DFT results

| Compound | Symmetry | Case | Theory | Volume [Å^3/atom] |
|---|---|---|---|---|
| MoWN2 | P3m1 | 2 + 2 superlattice | PET-OMat-S (machine-learned potential) | 10.2 |
| Ga3SbPAs | Pmm2 | 1 + 1 superlattice | PBEsol+D3(BJ) | 23.2 |